When one NH3 molecule in amorphous SiO2 of ordinary density, built by bond switching is calculated with PBE0-D3(BJ) on r²SCAN+rVV10 geometries (remark: not checked against measurements; the glass is a bond-switching model), the insertion energy at the most favorable site (from the gas phase, negative when bound, median across 5 cells) is -0.80 eV.